formula	symmetry	case	functional	remark	A_iso(¹³⁹La) [MHz]	axial component T of the ¹³⁹La A-tensor (A∥ = a_iso + 2T) [MHz]
hexagonal La2O3	P-3m1	Ge on La's site, charge -2, spin 1/2, about C1 symmetry, nucleus: La with 7 O at 2.34 to 2.81 Å, 3.89 Å from the atom with the most spin	r²SCAN on HSE06 geometries	this charge is never the stable one; the isotropic part lacks core polarization	17.4	1.89